Computed values

1. decomposition of adsorbed Al(CH3)F2 to adsorbed AlF2 and adsorbed CH3 on the Pt(111) surface: harmonic transition-state theory on r²SCAN+rVV10//rev-vdW-DF2 (remark: the same calculation in rev-vdW-DF2 missed its lab check on barriers; a bond is so stretched that an adsorbate may be little more than its pieces) log10(kf/s⁻¹) at 200 °C 11.6, log10(kf/s⁻¹) at 300 °C 11.8, log10(kf/s⁻¹) at 400 °C 11.9